[r2SCAN+rVV10] Zr2Mo2CrC5 (#160): magnetic moment per atom = 0.20 μ_B/atom